formula; space group; method; energy of formation [eV per atom]
Mg5Ni2Ge; I4/mcm; r2SCAN; -0.1